Calculations on cubic silicon(IV) bromide in I-43m, #217 with HSE06+D3 yield a computed direct band gap of 5.596 eV and an orientationally averaged effective hole mass (harmonic average) of 1.999 mₑ. Calculations on monoclinic C<sub>8</sub>H<sub>18</sub>As<sub>2</sub>O<sub>4</sub> in C2/m, #12 with HSE06+D3(BJ) yield a computed direct band gap of 5.623 eV. Calculations on CH4N2O in P21212 (at 0.5 GPa) with HSE06+D3(BJ) yield a computed direct band gap of 7.169 eV and an orientationally averaged effective hole mass (harmonic average) of 2.832 mₑ. Calculations on rhombohedral H<sub>4</sub>PbNCl<sub>3</sub> in R3, #146 with HSE06 yield a computed direct band gap of 3.773 eV. With CAM-B3LYP, we obtain for tetragonal CuSrSCl in P4/nmm, #129 a computed direct band gap of 5.198 eV. With HSE06, we obtain for rhombohedral Al<sub>2</sub>InSc<sub>4</sub>N<sub>7</sub> in R-3m, #166 a computed direct band gap of 2.773 eV. Calculations on tetragonal GaCd<sub>2</sub>LiS<sub>4</sub> in I-4, #82 with HSE06 yield a computed direct band gap of 3.032 eV and an orientationally averaged effective hole mass (harmonic average) of 0.530 mₑ. Calculations on high-pressure clinoenstatite (magnesium metasilicate) (+2% (100) biaxial strain) with PBEsol yield a computed direct band gap of 4.572 eV. In the lab, unstrained MgSiO3 (enstatite, Pbca) shows a band gap of 8.8 eV (300 K, normal-incidence specular reflectance). Calculations on LuOBiS2 in P4/nmm (on the lattice of CeOBiS2) with HSE06+D3(BJ) yield a computed direct band gap of 1.149 eV. Calculations on RbTlAg2Te2 in P-3m1 (on the lattice of RbKAg2Te2) with B3PW91 yield a computed direct band gap of 1.493 eV. Calculations on triclinic C<sub>14</sub>H<sub>4</sub>S<sub>12</sub> in P-1, #2 (under uniaxial strain of +3% in the [010] direction) with HSE06+D3 (remark: doubtful: the cells may differ in a second way, such as a distortion that only some of them made, so their differences needn't come from the stated change) yield a computed direct band gap of 2.141 eV, a strain energy E<sub>s</sub> of 0.488 meV per atom and a uniaxial stress (tension positive) of 0.265 GPa. With HSE06, we obtain for monoclinic HgCa<sub>2</sub>O<sub>2</sub>Cl<sub>2</sub> in C2/m, #12 a computed direct band gap of 5.262 eV.